Simulation summary

MgZr₂ (I4/mmm, no. 139) / r2SCAN / N_4d(EF) of Zr in states/(eV·Zr atom): 0.84